Simulation summary

At the DFT-HSE06 level, VRb$_{2}$Br$_{4}$ (I4/mmm) shows a narrowing of the HSE06 gap on aligning the spins of 0.58 eV and a HSE06 gap with parallel spins of 3.20 eV.
According to DFT-HSE06, MnCaO$_{2}$ (R-3m) has a narrowing of the HSE06 gap on aligning the spins of 0.63 eV and a HSE06 gap with parallel spins of 3.28 eV.
According to DFT-HSE06, MnLi$_{2}$Cl$_{4}$ (Imma) has a narrowing of the HSE06 gap on aligning the spins of 0.72 eV and a HSE06 gap with parallel spins of 4.79 eV.
According to DFT-HSE06, HfMnF$_{6}$ (R-3) has a narrowing of the HSE06 gap on aligning the spins of 0.28 eV and a HSE06 gap with parallel spins of 5.95 eV.
At the DFT-HSE06 level, MnICl (P-3m1) shows a narrowing of the HSE06 gap on aligning the spins of 0.01 eV and a HSE06 gap with parallel spins of 2.84 eV.
According to DFT-HSE06, 2H-caesium nickel fluoride has a narrowing of the HSE06 gap on aligning the spins of 0.05 eV and a HSE06 gap with parallel spins of 6.18 eV.
At the DFT-HSE06 level, AlNiNa$_{2}$F$_{7}$ weberite shows a narrowing of the HSE06 gap on aligning the spins of 0.22 eV and a HSE06 gap with parallel spins of 6.33 eV.
According to DFT-HSE06, Na3MnF6 (P21/c) has a narrowing of the HSE06 gap on aligning the spins of 0.06 eV and a HSE06 gap with parallel spins of 3.60 eV.
At the DFT-HSE06 level, CrOF (Pnma) shows a narrowing of the HSE06 gap on aligning the spins of 0.77 eV and a HSE06 gap with parallel spins of 3.12 eV.
According to DFT-HSE06, Cr(BF4)F (C2) has a narrowing of the HSE06 gap on aligning the spins of 0.47 eV and a HSE06 gap with parallel spins of 3.92 eV.
At the DFT-HSE06 level, RbCrO2 (R-3m) shows a narrowing of the HSE06 gap on aligning the spins of 0.50 eV and a HSE06 gap with parallel spins of 3.71 eV.
At the DFT-HSE06 level, Fe$_{2}$KF$_{6}$ (Imm2) shows a narrowing of the HSE06 gap on aligning the spins of 0.33 eV and a HSE06 gap with parallel spins of 1.32 eV.
According to DFT-HSE06, rutile MnF2 (P42/mnm) has a narrowing of the HSE06 gap on aligning the spins of 1.16 eV and a HSE06 gap with parallel spins of 3.65 eV.
According to DFT-HSE06, Cs2NaMnF6 (I4/mmm) has a narrowing of the HSE06 gap on aligning the spins of 0.05 eV and a HSE06 gap with parallel spins of 3.56 eV.
According to DFT-HSE06, MnBr2 (P-3m1) has a narrowing of the HSE06 gap on aligning the spins of 0.62 eV and a HSE06 gap with parallel spins of 3.95 eV.
At the DFT-HSE06 level, chromium antimonate (Cmmm) shows a narrowing of the HSE06 gap on aligning the spins of 0.44 eV and a HSE06 gap with parallel spins of 2.54 eV.
At the DFT-HSE06 level, namansilite (MnNaSi$_{2}$O$_{6}$) shows a narrowing of the HSE06 gap on aligning the spins of 0.15 eV and a HSE06 gap with parallel spins of 2.95 eV.
At the DFT-HSE06 level, MnNaF$_{5}$ (C2/m) shows a narrowing of the HSE06 gap on aligning the spins of 0.82 eV and a HSE06 gap with parallel spins of 3.04 eV.
According to DFT-HSE06, Cr$_{3}$K$_{2}$SbO$_{8}$ (P-1) has a narrowing of the HSE06 gap on aligning the spins of 0.42 eV and a HSE06 gap with parallel spins of 3.84 eV.
At the DFT-HSE06 level, calcium manganese oxide (R-3c) shows a narrowing of the HSE06 gap on aligning the spins of 0.87 eV and a HSE06 gap with parallel spins of 1.62 eV.
At the DFT-HSE06 level, VBr2 (P-3m1) shows a narrowing of the HSE06 gap on aligning the spins of 0.25 eV and a HSE06 gap with parallel spins of 3.78 eV.
At the DFT-HSE06 level, Mn$_{2}$CaF$_{6}$ (I4/mmm) shows a narrowing of the HSE06 gap on aligning the spins of 0.51 eV and a HSE06 gap with parallel spins of 5.30 eV.
According to DFT-HSE06, SnMnCs$_{2}$Cl$_{6}$ (Fm-3m) has a narrowing of the HSE06 gap on aligning the spins of 0.57 eV and a HSE06 gap with parallel spins of 2.86 eV.